DFT results

| compound | case | theory | remark | result |
|---|---|---|---|---|
| PO(a) → O(a) + P(a) dissociation step on the Ru(0001) facet | - | optB88-vdW//rev-vdW-DF2 | not checked against measurements | reaction energy at infinite separation of the adsorbed species -0.81 eV |
| the reaction CH2CCHCCH2* → CH2CCHCCH* + H* on Mo(111) | - | rev-vdW-DF2 | not checked against measurements | reaction energy at infinite separation of the adsorbed species -0.40 eV |
| RhF(ads) → Rh(ads) + F(ads) on B-covered Rh(111) (23.8 B atoms/nm²) | 1.01 nm² cell | optB88-vdW//rev-vdW-DF2 | this method puts whole depositions too far uphill; the surface itself rearranges; a bond is so stretched that an adsorbate may be little more than its pieces; the layer rearranges into a lower form than its reference; an adsorbed state may be short-lived; the layer has a lower arrangement that the search missed | reaction energy at infinite separation of the adsorbed species -1.45 eV |
| a-SiO2 (4.1 OH/nm²) | reaction O-[C8H11O2Si]* + MoCl5 → O-MoCl4* + [C8H11O2Si]Cl at a full inhibitor layer of trimethoxy(phenyl)silane (bound by SiPh(OMe)3 + H* → SiC8H11O2* + CH4O; 2.1 per nm²), 1.45 nm² cell | r2SCAN+rVV10 | not checked against measurements; one patch of a glass that a learned potential made; the slab has a lower form | final-state energy with products adsorbed, relative to reactants at infinite separation -0.48 eV; ΔEr for non-interacting reactants going to non-interacting products 0.41 eV |